Computed values

* In5AgCa [P4/mmm]: r2SCAN density of states within about 0.2 eV of the Fermi energy 0.393 states/eV per atom